* Ir2MgTi (Fm-3m, No. 225): DFT-r2SCAN D_calc 13.02 g/cm^3, cohesive energy 6.02 eV atom⁻¹
* NaNb3O12Sr4 (R-3, No. 148): DFT-r2SCAN high-frequency dielectric constant ε∞ (r2SCAN) 4.23
* Au4Sc (I4/m, No. 87), element: Au: PBEsol, harmonic Au RMS thermal displacement per Cartesian direction at 298 K from PBEsol 0.081 Å
* NaO4Tc (P4/nbm, No. 125): r2SCAN, of the electrons alone, at long wavelengths real part of the refractive index 1.623, optical anisotropy Δn 0.112
* INTh (P4/nmm, No. 129): r2SCAN+rVV10 largest principal effective mass of holes 5.93 mₑ, energy separation between the highest and second-highest valence bands at the VBM k-point 0.00 eV, minimum energy separation to the next conduction band for states near the CBM 0.55 eV, minimum energy spacing between the highest and second-highest valence bands near the band edge 0.00 eV, absolute CBM offset between spin channels 0.00 eV, absolute VBM offset between spin channels 0.00 eV
* BiRhS (P213, No. 198): DFT-r2SCAN atomic volume 19.7 Å^3/atom
* INbO2 (Ama2, No. 40): rev-vdW-DF2 net magnetization 0.00 μB/atom
* ordered IrGe0.5Si0.5 (Pmc21, No. 26): DFT-r2SCAN logarithmic average phonon frequency ω_log in r2SCAN 3.3 meV, defect-free London length λL with the r2SCAN functional 72 nm, r2SCAN superconducting coherence length in the clean limit 21 nm, superconducting gap variation over the Fermi surface (r2SCAN) 69 %, electron–phonon coupling constant times mean square phonon energy in r2SCAN 271 meV²
* GaMg3N3 (R3m, No. 160): a calculation of effective masses (r2SCAN on HSE06's structure, without spin-orbit coupling) lowest hole effective mass in any crystal direction 2.82 mₑ, largest principal effective mass of holes 41.87 mₑ, energy separation between the highest and second-highest valence bands at the VBM k-point 0.00 eV, minimum energy separation to the next conduction band for states near the CBM 2.67 eV, minimum energy spacing between the highest and second-highest valence bands near the band edge 0.00 eV, average effective mass of the heavier carrier (r2SCAN) 4.10 mₑ
* YBiAl2Se6 (Pm): an optimally tuned hybrid (PBE-based) tuned short-range Hartree–Fock exchange fraction 27.3 %, mean-square spread of the Wannier orbital chosen for optimal tuning 2.64 Å²
* Cl2OPd2 (I41/amd, No. 141): DFT-HSE06 computed direct gap Eg^dir 2.76 eV
* cubic CTi2: DFT-r2SCAN net magnetization 0.00 μB/atom